DFT-PBE run on tetragonal Pb₄TeSSe₂ in P4mm, No. 99, (1 1 0) facet, 12.3 Å thin film finished: IP = 4.39 eV